Task: estimate the hybrid DFT (HSE06) result for Li4Sn3O8 (R-3m, no. 166).
Answer: formation energy -1.82 eV atom⁻¹